First-principles data

compound & case & functional & remark & thermochemical threshold at 0 K [eV] \\
\hline
reaction ReOF(g) + e⁻ → ReF⁺(g) + O(g) + 2e⁻ & - & ωB97M-V//ωB97X-D3(BJ) & not checked against measurements & 14.88 \\
gas-phase ion-pair formation e⁻ + MePO3H2 → CH3P(O)OH⁺ + OH⁻ + e⁻ & parent molecule: methylphosphonic acid & r2SCAN-D4//ωB97X-D3(BJ) & not checked against measurements & 10.86 \\
gas-phase ion-pair formation e⁻ + SiMe3(iPr) → SiMe3⁻ + iPr⁺ + e⁻ & - & CCSD(T)//ωB97X-D3(BJ) & not checked against measurements & 10.15 \\
gas-phase dissociative ionization e⁻ + RuCpH(CO)2 → RuH(CO)2 + Cp⁺ + 2 e⁻ & - & PBE0-D3(BJ)//ωB97X-D3(BJ) & not checked against measurements & 12.73 \\